First-principles data

r2SCAN on r2SCAN+rVV10 geometries run on pristine am-Al2O3 surface, surface Al atom (bonded to 3 O; 0.5 Å below the surface's top heavy atom) (remark: one small patch, and a learned potential made the glass) finished: Bader charge of Al (ground state) = 2.44 e, Bader charge of Al (with the core hole, counting its charge) = 2.86 e